vanadium niobium carbide VNbC2 (space group P-6) by PBE → density of states N(E) averaged over approximately EF ± 0.4 eV 0.487 states/eV per atom